r2SCAN meta-GGA run on In₂Sr₆N [Fm3̄m] finished: unscreened Drude plasma energy = 2.75 eV, ħω of the lowest plasmon = 7.88 eV, localized surface plasmon resonance quality factor −ε1/ε2 at 633 nm = 0.07, solar absorptivity of the opaque material = 58 %, visible light transmittance of a 10 nm film = 41 %, average interband ε₂ between 800 and 2500 nm = 6.3
r2SCAN+rVV10 run on NpO₂F₂ (neptunyl fluoride) [R3̄m] finished: electric field gradient Vzz at O = 0.61 ×10²¹ V/m², O quadrupolar asymmetry parameter ηQ = 0.12, modulus of the oxygen nuclear quadrupole coupling e²Qq/h = 0.378 MHz, highest nuclear quadrupole resonance frequency of oxygen = 0.113 MHz, electric field gradient Vzz at F = -6.19 ×10²¹ V/m², F quadrupolar asymmetry parameter ηQ = 0.02
r2SCAN+U run on VAmSi₂O₇ [C2] finished: Am local moment = 5.40 μ_B, V local moment = 1.54 μ_B
r2SCAN+rVV10 shifted to the HSE06 gap run on C3H9Cl3GaOP [Cc] finished: energy at which direct absorption first reaches 1 per micrometre = 6.70 eV, calculated onset energy in excess of the band gap Eg = 0.14 eV, energy at which direct absorption first reaches 10 per micrometre = 7.08 eV, direct absorption coefficient at 589 nm = 0.00 per μm, ideal solar cell efficiency η (thickness L = 0.5 μm, direct absorption) = 0.0 %
HSE06 hybrid DFT run on C19H16N2O2 [P-1] finished: calculated minimum vertical gap between the valence and conduction bands = 3.50 eV, calculated electronic band gap Eg with SOC included = 3.48 eV
r2SCAN meta-GGA run on CdCe [P4/mmm] finished: mean Bader charge on cerium atoms = 1.12 e, mean Bader charge on cadmium atoms = -1.12 e
HSE06 hybrid DFT run on C₂₆H₃₄N₄O₁₀ [P1̄] finished: calculated band gap = 4.06 eV
r2SCAN+rVV10 run on LaMg3Bi3 [R-3] finished: effective mass of electrons in the (001) plane = 0.39 m_e, electron effective mass me* along the c direction = 8.2 m_e